Simulation summary

optB86b-vdW on r2SCAN geometries run on MoN (Pnma), V migration by the vacancy mechanism, on Mo's site, paired with a vacancy of Mo, axes b < c < a finished: μ(V) in the lowest-energy state = 0.09 μ_B